With r2SCAN meta-GGA, we obtain for an O atom (bonded to 1 In and 3 Zn; 2.70 Å from the defect) at interstitial H (charge -1; as H on metal; nearest metals Zn at 1.7 Å, In at 1.9 Å, Zn at 2.6 Å, Zn at 3.4 Å and Ga at 3.4 Å) in amorphous InGaZnO4 (remark: not checked against measurements; a learned potential made the glass; usually not the lowest form at this charge; without the cell's charged background, about 0.2 eV higher per unit of positive charge; with the core hole its sign may differ) an initial-state ΔBE(O 1s) vs. the O mean in the defect-free film of -0.06 eV and an initial-state contribution to the O 1s binding energy shift, referenced to the same atom with no defect present of 0.03 eV.